DFT results

reconstructed F-terminated amorphous SiO$_{2}$, one impact of a neutral 25 eV Xe atom, at normal incidence, lateral offsets 0.56 Å from F (1.4 Å down from the top) and 0.92 Å from Si (2.3 Å down from the top), surface at 0 K by r²SCAN molecular dynamics (remark: the total energy wasn't well conserved; one trajectory, not a mean; a learned potential made the glass) → highest recoil energy among the slab's oxygen atoms 3.03 eV, highest recoil energy among the slab's silicon atoms 2.37 eV, highest recoil energy among the slab's fluorine atoms 6.93 eV